First-principles data

Calculations on Lu$_2$WO$_6$ (space group P2/c) with DD-r2SCANH with spin-orbit coupling yield a DD-r2SCANH minimum direct gap minus fundamental gap of 0.00 eV.
Calculations on GeO$_2$ (space group I$\bar{4}$2d) with DD-r2SCANH with spin-orbit coupling yield a DD-r2SCANH minimum direct gap minus fundamental gap of 0.25 eV.
Calculations on InAlSb$_2$ (space group P$\bar{4}$m2) with DD-r2SCANH with spin-orbit coupling yield a DD-r2SCANH minimum direct gap minus fundamental gap of 0.02 eV.
With DD-r2SCANH with spin-orbit coupling, we obtain for Cd$_2$SnSiAs$_4$ (space group I$\bar{4}$) a DD-r2SCANH minimum direct gap minus fundamental gap of 0.00 eV.
With DD-r2SCANH with spin-orbit coupling, we obtain for CuGaSeS (space group Cc) a DD-r2SCANH minimum direct gap minus fundamental gap of 0.00 eV.
Calculations on La$_{10}$Bi$_8$O$_{27}$ (space group P1) with DD-r2SCANH with spin-orbit coupling yield a DD-r2SCANH minimum direct gap minus fundamental gap of 0.00 eV.
With DD-r2SCANH with spin-orbit coupling, we obtain for CaPbZr$_2$O$_6$ (space group P1) a DD-r2SCANH minimum direct gap minus fundamental gap of 0.15 eV.
Calculations on Zn$_2$GaO$_2$N (space group P6$_3$mc) with DD-r2SCANH with spin-orbit coupling yield a DD-r2SCANH minimum direct gap minus fundamental gap of 0.00 eV.
Calculations on SrNb$_2$O$_4$ (space group Pbcm) with DD-r2SCANH with spin-orbit coupling yield a DD-r2SCANH minimum direct gap minus fundamental gap of 0.32 eV.
With DD-r2SCANH with spin-orbit coupling, we obtain for CaGe$_4$O$_9$ (space group C2) a DD-r2SCANH minimum direct gap minus fundamental gap of 0.00 eV.
Calculations on B$_2$CS (space group I$\bar{4}$2d) with DD-r2SCANH yield a DD-r2SCANH minimum direct gap minus fundamental gap of 0.00 eV.
With DD-r2SCANH with spin-orbit coupling, we obtain for K$_2$Zn$_3$Se$_4$ (space group Ibam) a DD-r2SCANH minimum direct gap minus fundamental gap of 0.05 eV.
With DD-r2SCANH with spin-orbit coupling, we obtain for NaZn$_2$AlS$_4$ (space group I$\bar{4}$2m) a DD-r2SCANH minimum direct gap minus fundamental gap of 0.00 eV.
With DD-r2SCANH with spin-orbit coupling, we obtain for AcGaO$_3$ (space group Pm$\bar{3}$m) a DD-r2SCANH minimum direct gap minus fundamental gap of 0.00 eV.
With DD-r2SCANH with spin-orbit coupling, we obtain for TaVO$_5$ (space group Pnma) a DD-r2SCANH minimum direct gap minus fundamental gap of 0.02 eV.
With DD-r2SCANH with spin-orbit coupling, we obtain for MgTa$_2$O$_6$ (space group P4$_2$/mnm) a DD-r2SCANH minimum direct gap minus fundamental gap of 0.04 eV.
Calculations on GaAl$_3$N$_4$ (space group Pm) with DD-r2SCANH with spin-orbit coupling yield a DD-r2SCANH minimum direct gap minus fundamental gap of 0.00 eV.
Calculations on Sr$_3$Sn$_2$O$_7$ (space group Cmcm) with DD-r2SCANH with spin-orbit coupling yield a DD-r2SCANH minimum direct gap minus fundamental gap of 0.13 eV.
Calculations on 6H-Ba$_4$Ta$_2$O$_9$ (space group P6$_3$/m) with DD-r2SCANH with spin-orbit coupling yield a DD-r2SCANH minimum direct gap minus fundamental gap of 0.04 eV.
Calculations on Ca$_4$Te$_3$S (space group R3m) with DD-r2SCANH with spin-orbit coupling yield a DD-r2SCANH minimum direct gap minus fundamental gap of 0.00 eV.
With DD-r2SCANH with spin-orbit coupling, we obtain for monoclinic Lu2O3 (space group C2/m) a DD-r2SCANH minimum direct gap minus fundamental gap of 0.03 eV.
With DD-r2SCANH with spin-orbit coupling, we obtain for Ag$_3$PSe$_4$ (space group Pmn2$_1$) a DD-r2SCANH minimum direct gap minus fundamental gap of 0.13 eV.
With DD-r2SCANH with spin-orbit coupling, we obtain for Y$_2$ZrO$_5$ (space group Pnma) a DD-r2SCANH minimum direct gap minus fundamental gap of 0.00 eV.
With DD-r2SCANH with spin-orbit coupling, we obtain for ZnMoO4 (space group P2/c) a DD-r2SCANH minimum direct gap minus fundamental gap of 0.02 eV.
Calculations on Mg$_2$SnSiP$_4$ (space group I$\bar{4}$) with DD-r2SCANH with spin-orbit coupling yield a DD-r2SCANH minimum direct gap minus fundamental gap of 0.00 eV.
Calculations on MgBe$_2$Te$_3$ (space group Cc) with DD-r2SCANH with spin-orbit coupling yield a DD-r2SCANH minimum direct gap minus fundamental gap of 0.59 eV.
Calculations on chalcopyrite CuAlTe$_2$ with DD-r2SCANH with spin-orbit coupling yield a DD-r2SCANH minimum direct gap minus fundamental gap of 0.02 eV.
With DD-r2SCANH with spin-orbit coupling, we obtain for CuAlTeS (space group Cc) a DD-r2SCANH minimum direct gap minus fundamental gap of 0.00 eV.
With DD-r2SCANH with spin-orbit coupling, we obtain for Sr$_2$ZnO$_3$ (space group C2/c) a DD-r2SCANH minimum direct gap minus fundamental gap of 0.00 eV.
Calculations on Cu$_2$ZrSe$_3$ (space group C2/m) with DD-r2SCANH with spin-orbit coupling yield a DD-r2SCANH minimum direct gap minus fundamental gap of 0.26 eV.
Calculations on CuCdAlTe$_3$ (space group Cm) with DD-r2SCANH with spin-orbit coupling yield a DD-r2SCANH minimum direct gap minus fundamental gap of 0.00 eV.
Calculations on Mg3(BO3)F3 (space group P63/m) with DD-r2SCANH yield a DD-r2SCANH minimum direct gap minus fundamental gap of 0.00 eV.